Calculated properties

When Fe substituting for Co (next to 9 Co and 3 Ru) in Ru2Co5Ni3 [P3m1] (20% Fe) is calculated with HSEsol (remark: doubtful), the net spin moment of the cell is 14.28 μB.